{"formula": "amorphous InGaZnO4", "case": "In atom (bonded to 5 O at 2.06 to 2.17 Å), defect-free, quenched sample 4", "xc": "LAK on r2SCAN geometries", "remark": "such values missed their lab check, which had only other elements; a learned potential made the glass", "QCC C_Q for In-115 [MHz]": -125}